First-principles data

Ga substituting for Hf near the a-HfO2/a-InGaZn4O7 interface, 6.0 Å into the amorphous HfO2 from interface 2, at a site bonded to 6 O by HISS (remark: one site in one model; a metastable level in HSE06; involves a charge at which the stack's own anions bond to each other; a charge may be bound only by the small cell; the same calculation in HSE06 missed its lab check) -> Fermi level above the amorphous InGaZn4O7 VBM at which charge states +1 and 0 have equal formation energy 2.70 eV